First-principles data

Within hybrid DFT (HSE06), AuAlTeS (Cc) is found to have a theoretical least direct gap of 2.30 eV and a theoretical band gap with spin-orbit coupling of 2.17 eV. Within DFT (r2SCAN), the (21$\bar{3}$1) facet of Ca$_{2}$RhZn$_{3}$ (R$\bar{3}$m) is found to have a surface energy of 0.9 J/m2. Within DFT (r2SCAN), the (0 0 1) facet of SrRh$_{2}$P$_{2}$ (I4/mmm) is found to have a work function of 1.6 eV. Within the RPA on the rivals' mixture (on r²SCAN's orbitals), Mo5Ge3C (P63/mcm) is found to have an energy above the rivals' mixture by the RPA of 59 meV per atom. Within hybrid DFT (HSE06), MgFe$_{3}$Cr$_{8}$O$_{16}$ (P$\bar{4}$m2) is found to have a formation energy of -2.3 eV/atom. Within r²SCAN+rVV10, the (3 1 0) facet of BaTl$_{8}$ (I4/mmm) is found to have a work function of 3.5 eV. Within DFT (r2SCAN), the (1 0 0) facet of Cu$_{9}$Al$_{27}$SbAs$_{17}$Se$_{18}$ (Pmm2) is found to have a work function of 5.0 eV. orthorhombic ZnGeN2 (Pna21) was studied in DFT (r2SCAN), where its theoretical least direct gap equals 2.30 eV. Experiment gives ZnGeN2 (Pna21) a band gap of 3.4 eV (vapor-liquid-solid grown, photoluminescence).